Computed values

## adsorbate-free Pd(111), surface Pd atom (bonded to 9 Pd, and to C and Ru of the adsorbate; 0.1 Å above the adsorbate-free surface's top heavy atom) beside intact adsorbed Ru(EtCp)2, adsorption density 0.95 nm⁻²
r2SCAN ΔSCF on r2SCAN+rVV10 geometries results
remark: its lab check passed, but had no case like this; partly dissociated, with a bond stretched by over 18%
core-level Pd 3d5/2 binding energy (from the Fermi level, calibrated to one measured line): 335.20 eV
core-level Pd 3d5/2 binding-energy shift (relative to the substrate's own line): 0.12 eV
initial-state part of the Pd 3d5/2 shift (relative to the substrate's own line): -0.10 eV
final-state (screening) part of the Pd 3d5/2 shift (relative to the substrate's own line): 0.22 eV